Within DFT (PBE), a Ge-on-Si substitution in alpha-cristobalite SiO$_2$ (sublattice concentration 1/8) is found to have a theoretical widest band gap in the vicinity of the Fermi level of 4.972 eV and a theoretical E$_{gap}$ (HOMO-LUMO) of 4.972 eV. In the lab, undoped SiO2 (phase not stated) shows a band gap of 8.8 eV (approximate value).

Within DFT (PBEsol), a (10$\bar{1}$0)-oriented surface of w-AlN (t$_{film}$ = 10.8 Å) is found to have a valence band maximum below the vacuum level of 5.79 eV. Measurements on AlN (P63mc) find an ionisation energy of 9.5 eV (air-exposed epitaxial film, unchanged after sputter and anneal, synchrotron ARUPS).

Within DFT (PBEsol), the (001) surface of IrPd2NiGe2 [P-4m2] (12.9 Å film) (remark: doubtful: it includes the strain energy of another functional's geometry) is found to have a surface energy per unit area of 1.39 J m-2.

A freestanding sheet of WTe$_2$ was studied in HSEsol, where its electron affinity χ equals 3.59 eV.

Within PBE0, trigonal Al$_3$As$_2$Sb [P3m1] is found to have a theoretical widest band gap in the vicinity of the Fermi level of 1.819 eV and a theoretical E$_{gap}$ (HOMO-LUMO) of 1.819 eV.

hexagonal Cd$_2$Mn$_3$O$_8$ [P6$_3$mc] was studied in DFT (PBE), where its ΔH$_f$ equals -1.49 eV per atom.

orthorhombic Hf$_3$ZrN$_4$ [Imm2] was studied in MACE-MPA-0 (machine-learned potential), where its average volume per atom equals 11.8 Å³/atom.

A (110)-oriented surface of monoclinic GaAlO$_3$ [C2/m] (t$_{film}$ = 8.7 Å) was studied in DFT (PBE), where its valence band maximum below the vacuum level equals 6.71 eV.

The neutral H interstitial in orthorhombic AlBN$_2$ [Pmc2$_1$] (supercell size: 64 atoms) was studied in RPBE, where its theoretical widest band gap in the vicinity of the Fermi level equals 2.634 eV and its theoretical E$_{gap}$ (HOMO-LUMO) equals 1.110 eV.

Within MACE-MPA-0 (machine-learned potential), a (001)-oriented surface of cubic Hg [Im$\bar{3}$m] (t$_{film}$ = 7.6 Å) is found to have a surface energy per unit area of 0.09 J m-2.

Within PW91, the (100) surface of Na5Cl3I2 [C2/m] (6.1 Å film) is found to have a valence band maximum below the vacuum level of 5.65 eV.

Within DFT (PBEsol), trigonal Ti$_3$Co$_3$Ge$_2$Si [P3] is found to have a density of states N(E) averaged over approximately E$_F$ ± 0.4 eV of 0.763 states/eV per atom.